Calculated properties

HSE06 on r²SCAN+rVV10 geometries gives the 180° domain wall on (100) in polar orthorhombic (Pca21) ZrO2 (with the tetragonal pattern kept and the polar layers shifted by half a cell, at -2% biaxial strain across the polar axis) (remark: not checked against measurements; the cell's two walls may interact; no true barrier, as the top lies below an end in this method) a rigid-wall hopping barrier for one step, O staying in its cation tetrahedron of -4.4 mJ/m².
HSE06 on r²SCAN+rVV10 geometries predicts that R3c-LiTaO$_{3}$, 180° wall on (10$\bar{1}$0) (X-wall, c-plane equibiaxial strain of -1%) (remark: not checked against measurements; the cell's two walls differ) has a barrier to domain-wall propagation by one step, whole wall moving together of 13.3 mJ/m².